Computed values

According to r2SCAN+D4, AgTe (silver telluride) [No. 164] has a shear modulus G of 3 GPa and a Young's modulus of elasticity of 10 GPa.
At the r2SCAN level, Ba2Ta7O9S [P4mm] shows a shear modulus G of 92 GPa and a Young's modulus of elasticity of 228 GPa.
At the r2SCAN level, La₁₂Ru₃₆Si₂₃C [No. 187] shows a ΔEf of -0.66 eV/atom.
According to r2SCAN, Ni₂Cu₄Ag₄Al₅ intermetallic [No. 139] has a mass density of 7.61 g/cm^3, an energy relative to the most stable decomposition products of 43 meV per atom, a cohesive energy Ec of 3.89 eV/atom and a density of states at the Fermi level of 0.23 per eV per atom.
At the r2SCAN level, KBa3ZnTa3N8 [P21/c] shows a mass density of 6.72 g/cm^3, an energy relative to the most stable decomposition products of -5 meV per atom and a cohesive energy Ec of 5.57 eV/atom.
According to r2SCAN+rVV10, In₂Ga₃Sb₃As₂ [No. 44] has a bulk modulus of 57 GPa.
At the r2SCAN level, Ti₁₃Sn₈N₇ (titanium tin nitride) [No. 166] (remark: the magnetic order is undecided) shows a total magnetic moment per atom of 0.03 μB/atom.
At the r2SCAN level, the (11-20) surface of PbGe51 [R3] shows an E_surf of 0.89 J/m².
According to r2SCAN+rVV10, TcTe₇S₄O₂₇F [No. 1] has a ΔEf of -1.28 eV/atom.
At the r2SCAN+rVV10 level, a (201) slab of Cs₃BiO (cesium bismuth oxide) [No. 8] (remark: may be polar) shows an E_surf of 0.23 J/m².
According to HSE06, BaLaAlHfO6 [R3] has a computed E_gap of 5.86 eV.
At the HSE06 level, orthorhombic BiSbSe₃ [No. 62] shows a computed minimum direct band gap of 1.45 eV.
At the r2SCAN level, Rb₂Zr₆O₆N₃ [No. 193] shows a bulk modulus of 116 GPa.
According to r2SCAN+U, a neutral V vacancy in VB2O4 [C2/c] (V-rich) has an energy of formation of 2.65 eV.
At the HSE06 level, Sr₃PtSn₂O₉ (strontium platinum tin oxide) [No. 14] shows a computed E_gap of 2.80 eV.
At the r2SCAN level, Lu₄Si₉O₃N₁₄ [No. 8] shows a bulk modulus of 178 GPa.
At the RPBE level, the (01-11) surface of δ-Pd2Al3 [P-3m1] (slab: large) shows a RPBE-calculated adsorption energy E_ads for CO of -0.52 eV.
At the r2SCAN level, baria [No. 194] shows a m*_DOS,e of 0.43 m_e, a m*_DOS,h of 3.81 m_e, a smallest splitting between the lowest and next conduction bands near the conduction band minimum of 2.47 eV, a m*e along the lightest axis of 0.38 m_e, a largest principal value of the conduction-band effective mass tensor of 0.58 m_e and a splitting between the spin-up and spin-down conduction band minima of 0.00 eV. Experiment gives BaO (phase not stated) an electron mass of 0.59 m_e (600 K, Hall mobility).
At the r2SCAN+rVV10 level, Ag₁₅AlSn₇TcSe₈S₁₆ [No. 1] shows a total magnetic moment per atom of 0.00 μB/atom.
According to r2SCAN, P on S's site in Li5Ba6Cu5MgGe4Si2S24 [P1] has a width of the acceptor-related luminescence band at room temperature of 0.33 eV.
At the r2SCAN level, TiCoGa₄Ge (titanium cobalt gallium germanide) [No. 123] shows a mass density of 7.16 g/cm^3, a cohesive energy Ec of 3.74 eV/atom and a density of states at the Fermi level of 0.433 per eV per atom.
At the r2SCAN level, Mg₅SeS₄ [No. 160] shows a bulk modulus of 76 GPa.
According to r2SCAN+rVV10, Na₄Rh₂As₄F [No. 128] has a mass density of 5.10 g/cm^3, an energy relative to the most stable decomposition products of 168 meV per atom, a cohesive energy Ec of 3.51 eV/atom and a density of states at the Fermi level of 0.25 per eV per atom.
At the r2SCAN+rVV10 level, a (111) slab of Cs₂AuH₂ (cesium gold hydride) [No. 139] shows an E_vac − EF of 1.89 eV.